HSE gives Ni$_2$PtO$_4$ (space group #65) a mean altermagnetic splitting in HSE06 of 0.098 eV.
r²SCAN gives the (101) surface of Nb2Mn (space group I4/mmm) (no spin) a surface energy of 2.83 J/m2.
r²SCAN predicts that V2SiO4 (space group Fddd) has a shear modulus of 80 GPa and a Young's modulus of 203 GPa.
r²SCAN predicts that MgRu5 (space group Pbcm) (remark: the magnetic order is undecided) has a largest atomic moment of 0.39 μB, a magnetisation of 0.02 T, a size of the spin polarisation at Fermi level of 2 % and a lead of parallel spins over the best other order of 0.0 meV per magnetic atom.
r²SCAN+rVV10 gives iron sesquisulfide (space group #36) a formation energy of -0.44 eV/atom.
r²SCAN+rVV10 gives Co2Te3 (space group C2/m) a volume of 22.0 Å³/atom.
r²SCAN predicts that ReCo2Pt (space group I-4m2) has a magnetic moment of 0.00 μB/atom.
r²SCAN+rVV10 predicts that FeSnSe3 (space group P-1) has a computed band gap of 0.00 eV.
r²SCAN+U gives Mn2SiTeF6 (space group Fdd2) a formation energy of -2.68 eV/atom.
r²SCAN gives Li$_4$CrSi$_5$N$_{10}$ (space group #8) a shear modulus of 105 GPa and a Young's modulus of 256 GPa.
r²SCAN+rVV10 predicts that the (001) face of AgMn$_2$AlTe$_4$ (space group #5) has a surface energy of 0.15 J/m2.
PBEsol+DMFT at 600 K, paramagnetic gives Ti$_2$VO$_6$ (space group #136) a largest instantaneous local moment along one axis by DMFT of 1.54 μB, a paramagnet's largest lasting local moment along one axis by DMFT of 0.98 μB and a gap of the paramagnet by DMFT of 0.6 eV.
r²SCAN gives Mg$_2$VO$_4$ (space group #74) a formation energy of -2.87 eV/atom.
r²SCAN+rVV10 gives HC(NH$_2$)$_2$FeS$_2$ (space group #2) a bulk modulus of 19 GPa.
r²SCAN gives CoPd5ZnS2 (space group I-4m2) a shear modulus of 45 GPa and a Young's modulus of 119 GPa.
r²SCAN gives NaCrTe$_2$ (space group #194) a largest altermagnetic splitting of 0.08 eV and a lead of the best altermagnetic order over the best other of 0.9 meV per magnetic atom.
r²SCAN gives the (100) face of Ti$_4$N$_5$ (space group #87) a work function of 4.30 eV.
r²SCAN predicts that Mn$_4$Ni$_2$As (space group #123) has a magnetic moment of 0.00 μB/atom.
r²SCAN+rVV10 gives Ga2O2(SeO3) (space group C2/m) a volume of 11.8 Å³/atom.
r²SCAN gives Sr2MgIn2N4 (space group Cm) a density of 5.50 g/cm³, an energy above competing phases of 55 meV/atom, a cohesive energy of 3.82 eV/atom and a states at Fermi level of 0.06 per eV per atom.
r²SCAN gives Pt$_3$AgO (space group #10) (remark: the magnetic order is undecided) a largest atomic moment of 0.41 μB, a magnetisation of 0.07 T, a size of the spin polarisation at Fermi level of 10 % and a lead of parallel spins over the best other order of 0.0 meV per magnetic atom.
r²SCAN gives zinc thiogallate (space group #111) a bulk modulus of 58 GPa.
r²SCAN+U predicts that Fe$_3$TiO$_6$ (space group #8) (remark: the magnetic order is undecided) has a magnetic moment of 0.07 μB/atom.
r²SCAN gives Mn$_9$Rh$_9$C$_2$ (space group #84) a largest atomic moment of 4.06 μB, a magnetisation of 1.74 T, a size of the spin polarisation at Fermi level of 86 % and a lead of parallel spins over the best other order of 35.5 meV per magnetic atom.